Simulation summary

[PET-OMat-S+D3(BJ) (machine-learned potential)] cubic Fe3Sn7 (Im-3m), neutral boron interstitial, 40-atom cell, Fe-rich: E_form = 2.3 eV
[r²SCAN] Ta4NbC5, (001) film, about 9 Å thick: WF = 3.4 eV